Compound & Symmetry & System & Method & Vacuum work function [eV] \\
\hline
Fe$_{2}$PtPdNi$_{2}$ & P4/mmm & (101) slab, 7.7 Å thick film & r²SCAN & 4.55 \\